Compound  Symmetry  System  Theory  Remark  Result  measured
Nb3C2P  #194  -  revTPSS  -  density of states within about 0.4 eV of the Fermi energy 0.444 states/eV per atom  -
Ga4N3As  #156  under uniaxial strain of -1.5% in the [1-100] direction  HSE06  -  atomic volume 13.7 Å³/atom  -
delafossite LaCuO2  #166  -  MS1  -  theoretical minimum direct band gap 2.902 eV  -
magnesium germanium nitride  #156  -  r2SCAN  -  unit-cell edge length a 3.209 Å; unit-cell edge length c 5.352 Å; calculated density 4.348 g/cc; average nearest-neighbour interatomic distance 1.873 Å  MgGeN2 (Pna21): density 4.41 g/cm³ (X-ray density, X-ray powder diffraction)
Sr2Ir3Au  R-3m  -  PET-OMat-S (machine-learned potential)  -  G_Hill 54.22 GPa; isotropic Young's modulus in the Voigt–Reuss–Hill (VRH) scheme 142.0 GPa; C11 213.0 GPa; C12 108.5 GPa; C13 72.41 GPa; C33 192.0 GPa  -
NbRuMo4  #35  -  HSE06  -  density of states within about 0.2 eV of the Fermi energy 0.489 states/eV per atom; near-EF spin polarization 4.57 %; largest on-site spin moment 1.324 Bohr magnetons  -
Cu4Bi  #87  -  HSE06  without LO-TO splitting  highest phonon wavenumber at q = 0 (without LO–TO splitting) 171 1/cm  -
MgZnHg2S4  #8  -  r2SCAN  -  me* 0.13 m₀  -
GaAl3N4  #215  (111)-plane biaxial strain: +0.75%  r²SCAN-L  -  atomic volume 10.8 Å³/atom  -
Nb2Cr3Mo  #166  (0001)-plane biaxial strain: +0.5%  PBEsol  -  theoretical bandgap energy 0.00 eV  -
LiSiNO  #160  -  PBEsol  doubtful  hole effective mass mh* harmonically averaged over directions 1.758 m₀  -
Pb5Se4Te  #160  -  r²SCAN+rVV10  -  theoretical minimum direct band gap 1.278 eV  -
NaRbBi2S4  #5  -  r2SCAN  -  formation enthalpy -0.84 eV per atom  -
Mg3HgO4  C2/m  -  r2SCAN  -  me* 0.29 m₀  -
Si3C  C2/m  -0.75% biaxial strain in the (001) plane  LDA  -  density of states within about 0.2 eV of the Fermi energy 0.246 states/eV per atom; total energy per atom referenced to zero strain 0.596 meV/atom; direction-averaged in-plane stress σip (positive for tension) -0.914 GPa  -
MgZnSi2P4  #8  -  r2SCAN  doubtful  hole effective mass mh* harmonically averaged over directions 0.557 m₀  -